Within the study of adsorption in HSE06 (starting from r²SCAN's structures), a LaRu2B2(111) slab (space group Fddd, orthorhombic) is found to have an adsorption energy of H by HSE06 of -0.974 eV.
Within the study of adsorption in HSE06 (starting from r²SCAN's structures), a HfTiN(100) slab (space group Cmmm, orthorhombic) is found to have an adsorption energy of H by HSE06 of -1.19 eV, an adsorption energy of Cl by HSE06 of -3.28 eV and an adsorption energy of H less that of Cl by HSE06 of 2.10 eV.
Within the study of adsorption in HSE06 (starting from r²SCAN's structures), the (001) surface of Ti5AlPb2 (space group I4/mcm) is found to have an adsorption energy of H by HSE06 of -1.04 eV.
Within the study of adsorption in HSE06 (starting from r²SCAN's structures), the (0001) surface of ScHfN (space group P3m1) (remark: on one of two sides that nearly tie) is found to have an adsorption energy of H by HSE06 of -1.513 eV.
Within the study of adsorption in HSE06 (starting from r²SCAN+rVV10's structures), a Sr2SnS4(110) slab (space group Ama2, orthorhombic) is found to have an adsorption energy of H by HSE06 of 0.76 eV.
a Mg4Rh7As6(111) slab (space group Im-3m, cubic) was studied in the study of adsorption in HSE06 (starting from r²SCAN's structures) (remark: on one of two sides that nearly tie), where its adsorption energy of H by HSE06 equals -0.46 eV, its adsorption energy of CO by HSE06 equals -1.434 eV and its adsorption energy of H less that of CO by HSE06 equals 0.97 eV.
Within the study of adsorption in HSE06 (starting from r²SCAN's structures), a Ba2Zn3Ge5(103) slab (space group P-4m2, tetragonal) (remark: on one of two sides that nearly tie) is found to have an adsorption energy of H by HSE06 of -0.20 eV.
a LaPd5P2(103) slab (space group Immm, orthorhombic) was studied in the study of adsorption in HSE06 (starting from r²SCAN's structures), where its adsorption energy of H by HSE06 equals -0.73 eV, its adsorption energy of S by HSE06 equals -1.098 eV and its adsorption energy of H less that of S by HSE06 equals 0.37 eV.